Calculated properties

When ordered Sn0.5Ge0.5 [I-4m2] is calculated with rVV10, the enthalpy of mixing ΔH_mix with respect to pure Fd-3m germanium and Fd-3m tin is 25.67 meV atom⁻¹.